{"compound": "europium gallium oxide (Eu3GaO)", "space_group": "P4/mbm, tetragonal", "method": "r²SCAN", "max. atomic moment [Bohr magnetons]": 6.69, "Js [T]": 0.00, "magnitude of the spin polarisation P at the Fermi energy [%]": 0.00, "magnetic energy difference ΔE = E_other − EFM (lowest-energy other order) [meV per magnetic atom]": -10}
{"compound": "CmC6", "space_group": "Cmcm, orthorhombic", "method": "r²SCAN", "max. atomic moment [Bohr magnetons]": 6.39, "Js [T]": 0.00, "magnitude of the spin polarisation P at the Fermi energy [%]": 0.00, "magnetic energy difference ΔE = E_other − EFM (lowest-energy other order) [meV per magnetic atom]": -35}
{"compound": "Cu3Ge4O10(OH)2", "space_group": "P-1", "method": "r²SCAN+U+rVV10", "remark": "the magnetic order is undecided", "max. atomic moment [Bohr magnetons]": 0.75, "Js [T]": 0.05, "magnetic energy difference ΔE = E_other − EFM (lowest-energy other order) [meV per magnetic atom]": -5}
{"compound": "CuGe7V16O48", "space_group": "P-1", "method": "r²SCAN+U", "remark": "the magnetic order is undecided", "max. atomic moment [Bohr magnetons]": 0.81, "Js [T]": 0.20}
{"compound": "silver copper oxide (AgCu2O4)", "space_group": "P21, monoclinic", "method": "r²SCAN", "max. atomic moment [Bohr magnetons]": 0.44, "Js [T]": 0.00, "magnitude of the spin polarisation P at the Fermi energy [%]": 0.00, "magnetic energy difference ΔE = E_other − EFM (lowest-energy other order) [meV per magnetic atom]": -13}
{"compound": "Fe2NiAl3", "space_group": "Pmmm", "method": "r²SCAN", "max. atomic moment [Bohr magnetons]": 2.37, "Js [T]": 0.00, "magnitude of the spin polarisation P at the Fermi energy [%]": 0.00, "magnetic energy difference ΔE = E_other − EFM (lowest-energy other order) [meV per magnetic atom]": -28}
{"compound": "manganese titanium oxide (Mn2TiO6)", "space_group": "P42/mnm, tetragonal", "method": "r²SCAN", "max. atomic moment [Bohr magnetons]": 2.41, "Js [T]": 0.00, "magnetic energy difference ΔE = E_other − EFM (lowest-energy other order) [meV per magnetic atom]": -34}
{"compound": "copper vanadium molybdenum oxide (CuV13Mo14O77)", "space_group": "P1, triclinic", "method": "r²SCAN+rVV10", "remark": "the magnetic order is undecided", "max. atomic moment [Bohr magnetons]": 1.04, "Js [T]": 0.03}
{"compound": "MnSiTe3", "space_group": "P-31c, trigonal", "method": "r²SCAN", "max. atomic moment [Bohr magnetons]": 4.31, "Js [T]": 0.32, "magnitude of the spin polarisation P at the Fermi energy [%]": 93, "magnetic energy difference ΔE = E_other − EFM (lowest-energy other order) [meV per magnetic atom]": 74}
{"compound": "calcium nickel vanadium oxide (Ca5Ni4V6O24)", "space_group": "I4122, tetragonal", "method": "HSE06", "remark": "the magnetic order is undecided", "max. atomic moment [Bohr magnetons]": 1.71, "Js [T]": 0.00, "magnetic energy difference ΔE = E_other − EFM (lowest-energy other order) [meV per magnetic atom]": -1}
{"compound": "magnesium iridium oxide (Mg2IrO4)", "space_group": "Imma, orthorhombic", "method": "r²SCAN", "max. atomic moment [Bohr magnetons]": 0.45, "Js [T]": 0.00, "magnetic energy difference ΔE = E_other − EFM (lowest-energy other order) [meV per magnetic atom]": -10}
{"compound": "YMn7Co16Al8", "space_group": "Fm-3m", "method": "r²SCAN", "max. atomic moment [Bohr magnetons]": 3.22, "Js [T]": 0.00, "magnitude of the spin polarisation P at the Fermi energy [%]": 0.00, "magnetic energy difference ΔE = E_other − EFM (lowest-energy other order) [meV per magnetic atom]": -9}
{"compound": "vanadium telluride (V3Te2)", "space_group": "I4/mmm, tetragonal", "method": "r²SCAN+rVV10", "max. atomic moment [Bohr magnetons]": 1.40, "Js [T]": 0.10, "magnitude of the spin polarisation P at the Fermi energy [%]": 5, "magnetic energy difference ΔE = E_other − EFM (lowest-energy other order) [meV per magnetic atom]": -21}
{"compound": "Na2Pd9Hg intermetallic", "space_group": "P4/mmm, tetragonal", "method": "r²SCAN", "remark": "the magnetic order is undecided", "max. atomic moment [Bohr magnetons]": 0.18, "Js [T]": 0.07, "magnitude of the spin polarisation P at the Fermi energy [%]": 8, "magnetic energy difference ΔE = E_other − EFM (lowest-energy other order) [meV per magnetic atom]": 0.0}
{"compound": "MnTcSi14N32", "space_group": "P-1, triclinic", "method": "r²SCAN", "max. atomic moment [Bohr magnetons]": 2.60, "Js [T]": 0.00, "magnetic energy difference ΔE = E_other − EFM (lowest-energy other order) [meV per magnetic atom]": -17}
{"compound": "GdBi22Cu8ScO48", "space_group": "C2, monoclinic", "method": "r²SCAN+U", "remark": "the magnetic order is undecided", "max. atomic moment [Bohr magnetons]": 6.85, "Js [T]": 0.07, "magnetic energy difference ΔE = E_other − EFM (lowest-energy other order) [meV per magnetic atom]": 0.0}